With HSE06 hybrid DFT, we obtain for diffusion of interstitial cobalt in GaP (q = +1, unpaired electrons: 2) a 3D migration barrier of 0.68 eV.
Calculations on N on O's site next to Sb on Sn's site in rutile SnO2 (P42/mnm) with r2SCAN meta-GGA (remark: N_O–Sb_Sn(+6) may not be converged; the host may rearrange around N_O–Sb_Sn(+6)) yield a (+6/+1) charge transition level above the VBM of -0.44 eV.